Calculated properties

| crystal | symmetry | system | observed | functional | result |
|---|---|---|---|---|---|
| bcc Ag | - | - | Ag (phase not stated): band gap = 0 eV (a metal, no gap) | rSCAN | calculated bandgap energy 0.00 eV |
| ordered Cd0.875Hg0.125S | P3m1 | neutral antisite Hg on the Cd sublattice (site 7 of 7), 48-atom simulation cell | - | DFT (r2SCAN) | mean radial displacement of the defect's first coordination shell (positive outward) 0.021 angstrom; max. displacement of host atoms 0.032 angstrom |
| NiCu5Al6 | Cmmm | (010)-oriented surface, 12.3 Å thick | - | DFT (r2SCAN) | mean nearest-neighbor separation 2.516 angstrom; film thickness measured between the outermost atomic centers 10.70 angstrom; minimum nearest-neighbour distance 2.460 angstrom |
| In3Te | Pnma | (001)-oriented surface, 12.9 Å thick | - | PET-OMAD-S (machine-learned potential) | surface energy 0.29 J/m^2 |